Computed values

We ran r²SCAN+D3(BJ) on BiS2Sb3Se2Te2 [#6] and found that its mixing energy relative to Sb2SSeTe and Bi2SSeTe in the Pm structure is 3.225 meV/atom.

When Bi3SbS2Se2Te2 [Pm] is calculated with HSE06+D3, the mixing energy relative to Sb2SSeTe and Bi2SSeTe in the Pm structure is -0.193 meV/atom.